Simulation summary

r2SCAN+rVV10 predicts that K$_4$ThPu$_3$S$_8$ in R$\bar{3}$m, rhombohedral has a maximum ρλ over the transport axes of 649 ×10⁻¹⁶ Ω m² and a degree of spin polarization of the current of 100 %. r²SCAN gives CaPd$_{12}$ in P6/mmm, hexagonal a maximum ρλ over the transport axes of 10.7 ×10⁻¹⁶ Ω m². r²SCAN gives BaCa$_2$Rh in Cmcm, orthorhombic a maximum ρλ over the transport axes of 31.9 ×10⁻¹⁶ Ω m². r²SCAN gives NbPd$_9$In$_2$ in P4/mmm, tetragonal a maximum ρλ over the transport axes of 50.2 ×10⁻¹⁶ Ω m². r²SCAN gives Ba$_3$Ag in Immm, orthorhombic a maximum ρλ over the transport axes of 63.7 ×10⁻¹⁶ Ω m² and a degree of spin polarization of the current of 26 %. r²SCAN gives BaCaAg$_2$Au$_2$ in P$\bar{3}$m1, trigonal a maximum ρλ over the transport axes of 43.0 ×10⁻¹⁶ Ω m². r²SCAN predicts that Nb$_6$MoFe in I4/mmm, tetragonal has a maximum ρλ over the transport axes of 14.5 ×10⁻¹⁶ Ω m². r²SCAN gives Pd$_3$Zn$_5$ in Cmmm, orthorhombic a maximum ρλ over the transport axes of 13.1 ×10⁻¹⁶ Ω m². r²SCAN gives Zr5Sb3Se in P63/mcm a maximum ρλ over the transport axes of 25.7 ×10⁻¹⁶ Ω m². r²SCAN predicts that PaNiBN in P4/nmm has a maximum ρλ over the transport axes of 230 ×10⁻¹⁶ Ω m². r²SCAN predicts that NbV$_7$Mo$_4$ in P$\bar{1}$, triclinic has a maximum ρλ over the transport axes of 9.85 ×10⁻¹⁶ Ω m². r²SCAN gives ThNiAl$_4$Si$_2$ in P4/mmm, tetragonal a maximum ρλ over the transport axes of 17.4 ×10⁻¹⁶ Ω m². r²SCAN predicts that BaCuAl in Pnma, orthorhombic has a maximum ρλ over the transport axes of 63.0 ×10⁻¹⁶ Ω m². r²SCAN gives Nb4C2AsS in P-6m2 a maximum ρλ over the transport axes of 23.5 ×10⁻¹⁶ Ω m². r²SCAN predicts that Sc$_2$MnPdC in P4/mmm, tetragonal has a maximum ρλ over the transport axes of 20.3 ×10⁻¹⁶ Ω m². r²SCAN gives Hf$_2$Co$_{12}$Si$_7$ in P$\bar{6}$, hexagonal a maximum ρλ over the transport axes of 46.9 ×10⁻¹⁶ Ω m² and a degree of spin polarization of the current of 27 %. r²SCAN gives hcp Ho in P63/mmc a maximum ρλ over the transport axes of 19.6 ×10⁻¹⁶ Ω m² and a degree of spin polarization of the current of 2 %. r²SCAN gives NiAl$_6$ in Cmcm, orthorhombic a maximum ρλ over the transport axes of 13.9 ×10⁻¹⁶ Ω m². r²SCAN predicts that Hf$_4$SiC$_2$ in Cmcm, orthorhombic has a maximum ρλ over the transport axes of 29.5 ×10⁻¹⁶ Ω m². r²SCAN predicts that Sc$_2$RuZn in P4/mmm, tetragonal has a maximum ρλ over the transport axes of 11.3 ×10⁻¹⁶ Ω m². r2SCAN+rVV10 predicts that BaPdPtBi2 in P21/m has a maximum ρλ over the transport axes of 43.9 ×10⁻¹⁶ Ω m². r²SCAN predicts that Hf2Mn3Ge in R-3m has a maximum ρλ over the transport axes of 16.2 ×10⁻¹⁶ Ω m² and a degree of spin polarization of the current of 24 %. r²SCAN gives Ir$_5$Pt in P4/mmm, tetragonal a maximum ρλ over the transport axes of 6.01 ×10⁻¹⁶ Ω m². r2SCAN+rVV10 predicts that Ba$_6$InI$_5$ in C2/m, monoclinic has a maximum ρλ over the transport axes of 45.1 ×10⁻¹⁶ Ω m². r²SCAN gives Mn2As3 in R-3c a maximum ρλ over the transport axes of 23.4 ×10⁻¹⁶ Ω m². r²SCAN gives Fe$_5$IrSi$_2$ in P$\bar{4}$m2, tetragonal a maximum ρλ over the transport axes of 9.94 ×10⁻¹⁶ Ω m² and a degree of spin polarization of the current of 48 %. r²SCAN gives SrCu$_4$Si$_2$ in I4/mcm, tetragonal a maximum ρλ over the transport axes of 17.2 ×10⁻¹⁶ Ω m². r²SCAN predicts that BiAlAsO6 in P-31c has a maximum ρλ over the transport axes of 31.2 ×10⁻¹⁶ Ω m². r²SCAN predicts that BaCaSi$_4$ in Pbam, orthorhombic has a maximum ρλ over the transport axes of 53.1 ×10⁻¹⁶ Ω m². r²SCAN gives Sr2Pd6AlP in R-3m a maximum ρλ over the transport axes of 478 ×10⁻¹⁶ Ω m². r²SCAN gives CaMg$_2$Au$_4$Ga in R$\bar{3}$m, rhombohedral a maximum ρλ over the transport axes of 14.3 ×10⁻¹⁶ Ω m². r²SCAN gives Ti$_4$RuCu in P4/mmm, tetragonal a maximum ρλ over the transport axes of 31.9 ×10⁻¹⁶ Ω m².